r2SCAN predicts that SnIn2TeO8 in Cmmm, orthorhombic (at 2 GPa) has a min. optical phonon freq. at Γ (imag. as negative) of 86.90 cm-1.
PET-MAD-S 1.6 (machine-learned potential) predicts that Zr2Ru in P-3m1 (on the lattice of Ta2Ru) has a min. optical phonon freq. at Γ (imag. as negative) of 130.7 cm-1.
PBEsol gives Pb4S6SeTe in R3m, rhombohedral a mean atomic volume of 28.6 Å³ per atom.
PBEsol predicts that Hg2Mg4Te3S3 in P1, triclinic (remark: without LO-TO splitting) has a highest optical phonon frequency at Γ of 350 cm-1.